Simulation summary

Within optB86b-vdW, an antiparallel bilayer of SnS2 on H-MoTe2 in AbA CbA stacking (sites lettered from the bottom, anions in capitals, strained to a common lattice) (remark: not checked against measurements; sensitive to the choice of valence shells) is found to have an energy relative to AbA BaC stacking of 6.96 meV per unit cell and an interlayer spacing between the facing atomic planes of 3.146 Å.
The Frank partial at the edge of an interstitial-type faulted loop in Si (space group Fd-3m) (Burgers vector 1/3⟨111⟩, line along ⟨110⟩, fault plane (111), core structure: 5/7 ring, with every atom fourfold, dipole array with cores 19 Å apart) was studied in dielectric-dependent r2SCAN hybrid on r2SCAN geometries (remark: not checked against measurements), where its line energy (core, elastic and stacking fault parts) equals 1.117 eV/Å.
the gas-phase dissociative electron attachment e⁻ + Zn(CH2tBu)Cl → Zn(CH2tBu)⁻ + Cl was studied in B2GP-PLYP-D3(BJ)//ωB97X-D3(BJ) (remark: not checked against measurements), where its thermochemical threshold energy at 0 K equals 3.82 eV.
SiCl4 on α-cristobalite SiO2 (101) with 4.9 Cl per square nanometre (not dissociated, surface concentration 0.61E14 cm-2) was studied in rev-vdW-DF2//r2SCAN+rVV10 (remark: not checked against measurements), where its adsorption energy (negative if bound) equals -0.28 eV.
Within PBEsol on r2SCAN+rVV10 geometries, aluminum substituted on the hafnium site at the 180° domain wall on (010) in ferroelectric Pca2_1 Hf0.5Zr0.5O2 (defect in charge state -1 at (0, 0, 0) of the nonpolar parent phase's cell, one per 53 Å² of wall, cations ordered in alternate (001) layers, tetragonal pattern conserved, polar layers in registry) (remark: not checked against measurements; the wall slides freely from some places; the wall is held partway through a step, so it depends on the defects' spacing; uncorrected for its images' field, which can attract the wall) is found to have a binding energy to the wall (positive if they attract) of 0.332 eV.
The reaction Ru(EtCp)2 → C14H17Ru* + H* (by C-H scission; Ru(EtCp)2 = bis(ethylcyclopentadienyl)ruthenium) at a full inhibitor layer of acetylacetone (enol) (bound by Hacac → C5H7O2* + ½ H2; 2.7 per nm²) on W (110), bare (surface cell area 1.48 nm²) was studied in rev-vdW-DF2//r2SCAN+rVV10 (remark: not checked against measurements; an unconfirmed saddle), where its transition-state energy (relative to the separated reactants) equals 1.37 eV, its activation barrier (from the adsorbed state) equals 2.04 eV and its shift of the transition-state energy by the inhibitor (inhibited less uninhibited surface, each at its best site) equals 4.83 eV.
An O atom (bonded to 1 Ga and 3 Zn; 3.17 Å from the defect) at interstitial H (charge -1; as a hydroxyl; nearest metals Ga at 2.3 Å, Zn at 2.5 Å, Ga at 2.8 Å, Zn at 2.8 Å and Ga at 2.9 Å) in amorphous 1:3:2 indium-gallium-zinc oxide was studied in DFT-r2SCAN (remark: not checked against measurements; a learned potential made the glass; metals trap two of the electrons, and in HSE06 such forms are almost never as stable as charge +1; without the cell's charged background, about 0.2 eV higher per unit of positive charge; with the core hole its sign may differ), where its initial-state O 1s binding-energy shift (relative to its element's mean in the defect-free film) equals 0.14 eV and its initial-state O 1s binding-energy shift (relative to the same atom without the defect) equals 0.01 eV.
Al randomly substituted for Cu in Cu3Al (space group Pmmn) (c = 6.2/100 per lattice site, or 8% relative to Cu sites only, static ions, directional average) was studied in r2SCAN + Kubo-Greenwood on PBEsol geometries (remark: not checked against measurements), where its residual resistivity equals 11.2 μΩ cm and its residual resistivity per defect concentration equals 1.8 μΩ cm per % of sites.
The Ca_Si defect in 4H-SiC (Si(k) site, total magnetization 2 μ_B (q = 0) and 1 μ_B (q = -1)) was studied in DFT-HSE06 (remark: the spin is unsure; the carrier changes its orbital on the way; such barriers missed their lab check, and real ones can be far lower), where its Marcus capture barrier (electron capture at charge 0) equals 1.92 eV and its Marcus capture barrier (hole capture at charge -1) equals 0.33 eV.
the reaction CHC* → CH* + C* on Al/Sc-terminated Al3Sc(111) precovered with 13.8 Al per nm² (supercell area of 1.16 nm²) was studied in optB88-vdW//rev-vdW-DF2 (remark: the same calculation in rev-vdW-DF2 missed its lab check on clean surfaces' barriers; the barrier may be too high, as the path starts above the reactants' lowest state), where its activation barrier from the adsorbed reactant equals 0.91 eV, its reverse activation barrier from the separately adsorbed products equals 1.93 eV and its energy of the transition state less that on the clean surface, both relative to the gas equals -0.25 eV.
The Ag_Ga defect in InGaZnO4 (space group P2/m) (Ga and Zn ordered in rows, charge -1, spin 1/2, about Cs symmetry, nucleus: Ag with 5 O at 2.09 to 2.23 Å, part of the defect and with the most spin) was studied in r2SCAN on HSE06 geometries, where its net spin on the atom (in its Voronoi cell) equals 0.449 electrons.
Within PBEsol ΔSCF on r2SCAN+rVV10 geometries, a C atom (in C13H17HfO; bonded to H, 2 C and Hf; C-C 1.41 to 1.42 Å, C-Hf 2.55 Å; one of 4 alike) of the adsorbed product of the step O-H* + Hf(MeCp)2Me(OMe) → O-Hf(MeCp)2(OMe)* + CH4 on hydroxylated α-Al2O3(0001) slab carrying 15.3 bridging OH groups per square nanometer of surface (adsorbed at a surface density of 0.73 × 10¹⁴ per cm²) (remark: not checked against measurements; the product may have lower forms) is found to have a core-level C 1s binding-energy shift (relative to C bonded to H, 2 C and Hf in gaseous Hf(MeCp)2Me(OMe), 1.42, 1.42 and 2.50 Å from its heavy neighbours) of -1.64 eV.
Within DFT-PBEsol, Nb-substituted orthorhombic Pca2_1 Hf0.5Zr0.5O2 (Nb on 12.5% of cation sites) compensated by vacancies on 3.12% of cation sites (fully relaxed, one Zr14Hf13Nb4O64 special quasirandom structure (SQS), single-domain, x_1 along the long axis and x_3 along P, with P referenced to fluorite) (remark: not checked against measurements) is found to have a piezoelectric constant e33 of -1.85 C/m², a piezoelectric constant e31 of -2.40 C/m², a piezoelectric constant e32 of -2.22 C/m², a piezoelectric constant e15 of -0.33 C/m² and a piezoelectric constant e24 of 0.46 C/m².
the gas-phase dissociative ionization e⁻ + Hacnac → CH3NHC(CH)CH3 + CH3CO⁺ + 2 e⁻ (parent molecule: 4-methylamino-3-penten-2-one) was studied in CCSD(T)//ωB97X-D3(BJ), where its thermochemical threshold energy at 0 K equals 11.49 eV.
the decomposition of surface-bound CH3C(O)CHCHCHCH to surface-bound CH2C(O)CHCHCHCH and hydrogen adatom on Rh(111) was studied in rev-vdW-DF2 (remark: not checked against measurements), where its reaction energy (each species adsorbed separately) equals -0.27 eV.
Within r2SCAN-D4//ωB97X-D3(BJ), the gas-phase dissociative electron attachment e⁻ + IrOBr2 → IrOBr + Br⁻ (remark: not checked against measurements) is found to have a thermochemical threshold energy at 0 K of -0.43 eV.
Within rev-vdW-DF2, an adlayer of tmeda on Ni/Si-terminated NiSi(010) (axes b < a < c) (1.16 nm² cell, tmeda: tetramethylethylenediamine) is found to have a work function (1.7 per nm²) of 2.75 eV, a mean Bader charge per adsorbate (1.7 per nm²) of -0.03 e, a work function (2.6 per nm²) of 2.50 eV and a mean Bader charge per adsorbate (2.6 per nm²) of -0.04 e.
Ar at a vacancy trap site in Mo (space group Im-3m) (Ar adjacent to 14 Mo) was studied in DFT-r2SCAN, where its shortest Ar-Mo distance equals 2.78 Å and its distance of Ar from the nearest ideal Mo site (a vacated one) equals 0.00 Å.
the gas-phase ion-pair dissociation e⁻ + SiOCl(OH) → SiO(OH)⁺ + Cl⁻ + e⁻ was studied in PBE0-D3(BJ)//ωB97X-D3(BJ) (remark: not checked against measurements), where its thermochemical threshold energy at 0 K equals 10.17 eV.
The reaction NH3(g) + CH3* → NH2* + CH4(g) (exchange with a surface group; the molecule's H atom bonds to the surface group's C atom, and the rest of the molecule stays on the surface) at a surface Ga atom on otherwise H-covered In0.25Ga0.75N(0001) (H on three top atoms in four, a neighbouring Ga bears H, 1.11 nm² cell) was studied in transition-state theory on ωB97M-V//r2SCAN+rVV10 (remark: not checked against measurements; one random arrangement of the alloy), where its log10 of the rate of crossing the barrier in s⁻¹ (from the gas at 1 Torr, per free site, 700 °C) equals 2.7, its log10 of the rate of crossing the barrier in s⁻¹ (from the gas at 1 Torr, per free site, 900 °C) equals 2.7, its log10 of the rate of crossing the barrier in s⁻¹ (from the gas at 1 Torr, per free site, 1100 °C) equals 2.7, its log10 of the rate constant of crossing the barrier in s⁻¹ (from the adsorbed state, 700 °C) equals 4.7, its log10 of the rate constant of crossing the barrier in s⁻¹ (from the adsorbed state, 900 °C) equals 6.1 and its log10 of the rate constant of crossing the barrier in s⁻¹ (from the adsorbed state, 1100 °C) equals 7.1.
The As_Cd defect in wurtzite CdS (each chemical potential set to the energy per atom of the pure element) was studied in r2SCAN+rVV10 with HSE06 band edges (remark: not checked against measurements), where its formation energy with Fermi level in mid gap equals 2.38 eV and its most stable charge with Fermi level in mid gap equals 1 e.
a free-standing (10-10) film of 4 cation layers cut from hexagonal (P-3m1) La2O3 (indexed on a 3.9 × 3.9 × 6.1 Å cell, bare) was studied in r2SCAN on r2SCAN+rVV10 geometries (remark: not checked against measurements; it may have no barrier to the lower form; only metastable), where its surface energy (mean of both faces) equals 1.43 J/m2, its energy relative to the bulk hexagonal (P-3m1) phase equals 533.3 meV per cation and its magnitude of the difference between its faces' vacuum levels equals 0.03 eV.
COH* dissociation into OH* and C* on the N/Ti-terminated TiN(100) surface was studied in rev-vdW-DF2, where its C-O distance in the transition state (breaking bond) equals 1.90 Å, its magnitude of the transition state's imaginary frequency (rigid slab) equals 270 cm-1, its net Bader charge on the adsorbate in the transition state equals -0.36 e and its zero-point correction to the forward barrier equals -0.06 eV.
An O atom (bonded to 3 In; 2.80 Å from the defect) at an O vacancy (charge 0; the missing O was bonded to 1 In, 1 Ga and 2 Zn; nearest metals Ga at 1.8 Å, Zn at 1.9 Å, Zn at 2.4 Å, In at 2.5 Å and In at 3.4 Å) in amorphous In-Ga-Zn oxide (In:Ga:Zn = 3:1:2) was studied in HSE06 on r2SCAN geometries (remark: such values missed their lab check; a learned potential made the glass), where its quadrupole coupling C_Q of ¹⁷O equals -5.24 MHz.